Task: estimate the DFT (r2SCAN) result for the neutral yttrium vacancy in Y₂GaSnGe in No. 11 (30-atom cell, μ_i = μ_i(pure element)) (remark: doubtful: it includes the strain energy of another functional's geometry).
Answer: formation energy 3.70 eV